First-principles data

formula	space group	theory	E_mix (ref. SiGe9 and PbGe9, both R3m) [meV per atom]
PbSiGe18	Pm	PBEsol	0.326